Calculated properties

crystal; symmetry; functional; mass density [g/cm³]; formation energy ΔEcp relative to the most competing phases [meV/atom]
Ba2Fe2As4O11; I4/mcm; r²SCAN+U; 4.67; -21